incoming H atom adsorbed on Ir(211) with 5.5 H per nm² already on the surface, surface cell area 1.82 nm² by rev-vdW-DF2 → shortest H–Ir bond length between adsorbate and surface 1.75 angstrom